transition-state theory on HSE06-D3(BJ)//r2SCAN+rVV10 predicts that the etch step (*Si)(*SiF)2SiF + HF(g) → (*SiF)2SiF2 + *SiH (HF breaking the Si-Si back bond) on F-terminated Si(110) (one F per surface Si atom) (1.25 nm² cell) (remark: r2SCAN+rVV10 missed its lab check on barriers) has a log10 of the reaction rate per free site in s⁻¹ from the gas phase at 1 Torr and 25 °C of -22.4, a log10 of the reaction rate per free site in s⁻¹ from the gas phase at 1 Torr and 250 °C of -11.4, a log10 of the reaction rate per free site in s⁻¹ from the gas phase at 1 Torr and 600 °C of -5.5 and a log10 k (k in s⁻¹, reaction from the adsorbed state, 25 °C) of -15.8.
transition-state theory on RPBE//r2SCAN+rVV10 predicts that the reaction GeH4(g) → GeH3* + H* (dissociative adsorption) at the two atoms of one dimer (bare Si and bare Si) on bare Si(001)-2×1 surface with one Ge atom buried just below the reaction site (2.36 nm² cell) (remark: r2SCAN+rVV10 missed its lab check on barriers) has a log10 of the reaction rate per free site in s⁻¹ from the gas at 1 Torr and 400 °C of 0.2, a log10 of the reaction rate per free site in s⁻¹ from the gas at 1 Torr and 600 °C of 0.8, a log10 of the reaction rate per free site in s⁻¹ from the gas at 1 Torr and 800 °C of 1.3 and a log10 of the reaction rate per free site in s⁻¹ from the gas at 1 Torr and 1000 °C of 1.6.
transition-state theory on r2SCAN+rVV10 predicts that the etch step HBr(g) → Br (on 1 Mo) + H (on 2 Mo) (HBr splitting its H-Br bond, starting over Mo and S) on monolayer MoS2, with one top S in 16 missing (1.40 nm² cell) (remark: not checked against measurements) has a log10 of the reaction rate per free site (s⁻¹) from the gas at 1 Torr and 25 °C of -0.4, a log10 of the reaction rate per free site (s⁻¹) from the gas at 1 Torr and 250 °C of 1.1, a log10 of the reaction rate per free site (s⁻¹) from the gas at 1 Torr and 600 °C of 2.2, a log10 of the surface reaction rate constant in s⁻¹ at 25 °C, from the adsorbed state of 4.8, a log10 of the surface reaction rate constant in s⁻¹ at 250 °C, from the adsorbed state of 8.1 and a log10 of the surface reaction rate constant in s⁻¹ at 600 °C, from the adsorbed state of 9.9.
transition-state theory on r2SCAN+rVV10 gives the etch step (*O)2Si(OH)2 + HCOOH(g) → (*O)Si(OCHO)(OH)2 + *OH (HCOOH breaking the Si-O back bond; once the site has reacted with 1 H2O) on amorphous SiO2 with 4.1 OH per nm² (at the Si that starts bonded to O at 1.61, O at 1.63, O at 1.63 and O at 1.63 Å, whose 1.63 Å bond breaks, 1.45 nm² cell) (remark: this method missed its lab check on barriers; one patch of a glass that a learned potential made; one site of one small amorphous model; the surface is metastable, as it has a lower form) a log10 of the reaction rate per free site in s⁻¹ from the gas phase at 1 Torr and 250 °C of -4.6, a log10 of the reaction rate per free site in s⁻¹ from the gas phase at 1 Torr and 600 °C of -2.4, a log10 k (k in s⁻¹, reaction from the adsorbed state, 25 °C) of -10.7, a log10 k (k in s⁻¹, reaction from the adsorbed state, 250 °C) of -0.9 and a log10 k (k in s⁻¹, reaction from the adsorbed state, 600 °C) of 4.3.
transition-state theory on RPBE//r2SCAN+rVV10 gives the reaction SiCl2(g) + H* → SiHCl2* (insertion in a surface bond) at a surface Si atom on H-terminated Si0.75Ge0.25(001)-(2×1), pseudomorphically strained to Si (−1.0%) (2.36 nm² cell) (remark: not checked against measurements; one random arrangement of the alloy) a log10 of the reaction rate per free site in s⁻¹ from the gas at 1 Torr and 400 °C of -4.6, a log10 of the reaction rate per free site in s⁻¹ from the gas at 1 Torr and 600 °C of -3.2, a log10 of the reaction rate per free site in s⁻¹ from the gas at 1 Torr and 800 °C of -2.2 and a log10 of the reaction rate per free site in s⁻¹ from the gas at 1 Torr and 1000 °C of -1.6.
transition-state theory on rev-vdW-DF2//r2SCAN+rVV10 gives the reaction N-SiH(NMe2)2* + N2H4 → N-SiH(NMe2)(NHNH2)* + HNMe2 (co-reactant's ligand exchange; following N-H* + SiH(NMe2)3 → N-SiH(NMe2)2* + HNMe2; the grafted Si is bonded to one NH of the surface) on β-Si3N4(0001) surface with 6.0 NH2/nm² and 6.0 NH/nm² (1.50 nm² cell) (remark: r2SCAN+rVV10 missed its lab check on barriers; a higher saddle may lie on the way) a log10 of the reaction rate per free site in s⁻¹ from the gas at 1 Torr and 100 °C of -12.7, a log10 of the reaction rate per free site in s⁻¹ from the gas at 1 Torr and 200 °C of -9.7, a log10 of the reaction rate per free site in s⁻¹ from the gas at 1 Torr and 300 °C of -7.8, a log10 of the reaction rate per free site in s⁻¹ from the gas at 1 Torr and 400 °C of -6.4, a log10 of the surface reaction rate constant in s⁻¹, starting from the adsorbed state, at 100 °C of -7.2 and a log10 of the surface reaction rate constant in s⁻¹, starting from the adsorbed state, at 200 °C of -3.1.
transition-state theory on r2SCAN+rVV10 gives the reaction CH3Cl(g) → CH3* + Cl* (dissociative adsorption; CH3 goes to the Si atom and Cl to the C atom) at an atom of a step's edge and the lower terrace's nearest (bare Si and bare C) on 4H-SiC(000-1) with bilayer-height steps and H termination away from the reaction site (2.62 nm² cell) (remark: this method missed its lab check on barriers; a lower path may exist) a log10 of the reaction rate per free site in s⁻¹ from the gas at 1 Torr and 1100 °C of 2.0, a log10 of the reaction rate per free site in s⁻¹ from the gas at 1 Torr and 1350 °C of 2.1, a log10 of the reaction rate per free site in s⁻¹ from the gas at 1 Torr and 1600 °C of 2.2, a log10 of the surface reaction rate constant in s⁻¹, starting from the adsorbed state, at 1100 °C of 10.6, a log10 of the surface reaction rate constant in s⁻¹, starting from the adsorbed state, at 1350 °C of 10.9 and a log10 of the surface reaction rate constant in s⁻¹, starting from the adsorbed state, at 1600 °C of 11.2.
transition-state theory on HSE06-D3(BJ)//r2SCAN+rVV10 predicts that the reaction SiCl2(g) + H* → SiHCl2* (insertion in a surface bond) at a surface Ge atom on Ge(110)-H surface (1.36 nm² cell) (remark: not checked against measurements) has a log10 of the reaction rate per free site in s⁻¹ from the gas at 1 Torr and 300 °C of 1.6, a log10 of the reaction rate per free site in s⁻¹ from the gas at 1 Torr and 400 °C of 1.6, a log10 of the reaction rate per free site in s⁻¹ from the gas at 1 Torr and 500 °C of 1.6, a log10 of the surface reaction rate constant in s⁻¹, starting from the adsorbed state, at 300 °C of 6.6, a log10 of the surface reaction rate constant in s⁻¹, starting from the adsorbed state, at 400 °C of 7.5 and a log10 of the surface reaction rate constant in s⁻¹, starting from the adsorbed state, at 500 °C of 8.1.